Computed values

We ran DD-PBE0 on HSE06 geometries on a nearest-neighbor v_As–Be_Ga pair in ZB gallium arsenide (charge -1, spin 1/2, about Cs symmetry, nucleus: As with 4 Ga at 2.44 to 2.49 Å, 2.49 Å from the atom with the most spin, mean of 2 alike) (remark: this charge is never the stable one; the isotropic part lacks core polarization) and found that its ⁷⁵As isotropic hyperfine coupling constant a_iso is 117 MHz and its ⁷⁵As anisotropic hyperfine constant b (A∥ = a + 2b) is 16.2 MHz.